Formula; Space group; Theory; Result; experiment
L12 Pd₃Fe; -; PBEsol; "crystal density 11.11 g/cm³; average nearest-neighbour interatomic distance 2.706 Å; a-axis length 3.827 Å; avg. NN distance at the Pd site (12 neighbors) 2.706 Å"; a = 3.851 Å (cP4, L1_2 type)
Li₂V₄O₁₁; C2/m; PBE; "crystal density 3.291 g/cm³; average nearest-neighbour interatomic distance 1.738 Å; a-axis length 15.15 Å; b-axis length 3.486 Å; lattice constant c 9.158 Å; interaxial angle β in the conventional cell 124.8 degrees"; -